Simulation summary

r2SCAN ΔSCF gives an O atom (neighbours Zn at 1.94 Å (which has 4 O), Zn at 1.97 Å (4 O), Zn at 2.04 Å (4 O), In at 2.08 Å (5 O); 2.96 Å from the defect) at an O vacancy holding one H (charge +1; as H on metal; the missing O was bonded to 3 In; nearest metals In at 2.1 Å, In at 2.1 Å, In at 2.2 Å, Zn at 2.9 Å and Ga at 3.4 Å) in amorphous InGaZnO4 (cooled at 3 K/ps) (remark: not checked against measurements; a learned potential made the glass; without the cell's charged background, about 0.2 eV higher per unit of positive charge) a core-level O 1s binding-energy shift (relative to its element's mean in the defect-free film) of -0.05 eV.